Q: What does HSE06 give for Bi1 La1 O1 Pt1 (space group #129)?
A: The D(E) averaged from about 0.2 eV below to about 0.2 eV above EF is 0.320 states/eV per atom.